formula; case; method; remark; shortest Co-Co bond distance [angstrom]; maximum bond distance r_max(Co–Co) [angstrom]; distance from surface Co to the bonded Mo atom of the adsorbate [angstrom]
clean Co(0001) surface; "surface Co atom (bonded to 9 Co, and to Mo of the adsorbate; 0.1 Å below the adsorbate-free surface's top heavy atom) beside the adsorbed product of the step MoO2Cl2 → MoO2Cl* + Cl*, coverage 1.19 per nm²"; r2SCAN+rVV10; the product may have lower forms; 2.35; 2.61; 2.27